First-principles data

Calculations on the band of the Al-O stretch of OH bonded to two Al (one mode per cell) at the reacting site after the step O-H* + MoF6 → O-MoF5* + HF on α-Al₂O₃(0001) (hydroxylated, bridging OH: 15.3 nm⁻²) (1.4 nm² per periodic cell) with PBEsol (remark: not checked against measurements; the product may have lower forms; less sure, as it couples to atoms that were held; rough, from few k-points) yield an IR intensity per cell summed over both in-plane directions of 160 km/mol.
With HSE06 ΔSCF, we obtain for an In atom (bonded to 4 O at 2.11 to 2.36 Å and 1 P at 2.61 Å; 0.1 Å into the amorphous HfO2 from the interface) in a stack of HfO2 on In-terminated InP(001) (remark: atoms' shifts narrowly missed their lab check; one small model of the interface; includes this model's interface dipole) an indium 3d binding energy minus its average over the interior of the InP of -0.05 eV.